SiO2 (space group P3121), at 5 GPa | non-SCC DFTB (tight binding) | enthalpy relative to the P6222 structure: -46.04 meV/atom